We ran GGA-PBEsol on PbAl7 (P4/mmm, No. 123) and found that its calculated density is 4.477 g/cm^3, its average nearest-neighbour interatomic distance is 2.865 Å, its length of lattice vector a is 6.066 Å, its unit-cell edge length c is 3.993 Å and its average distance from the Pb site to its 12 nearest neighbors is 3.045 Å.

We ran DFT-LDA on LiZnAuSn (F-43m) and found that its electronic DOS in a window of about ±0.2 eV centered on the Fermi energy is 0.229 states/eV per atom and its average electron speed at the Fermi level is 10.73 10⁵ m/s.

We ran r2SCAN meta-GGA on Ge3C (P-6m2, No. 187) and found that its average volume per atom is 17.4 A^3/atom.

We ran LDA+SOC on Al4P3As (P-4m2) (+2.25% biaxial strain in the (001) plane, other dimensions held) and found that its hole effective mass (harmonic mean over directions) is 0.307 m0.

When HfZr3Ti2N6 (Amm2, No. 38) (+1.5% (001) biaxial strain) is calculated with GGA-PBE, the average volume per atom is 11.6 A^3/atom.

We ran PW91 on WTaTe4 (P-6m2, No. 187) and found that its computed VBM–CBM gap is 0.00 eV.

When LaTlSSe (R3m) is calculated with MACE-MPA-0 (machine-learned potential), the bulk modulus K is 36 GPa.

When alpha-Ti (P63/mmc) (-1% biaxial strain in the (0001) plane) is calculated with MEAM (force field), the lowest q = 0 optical phonon frequency ν_opt (minus sign if imaginary) is 129.6 cm-1.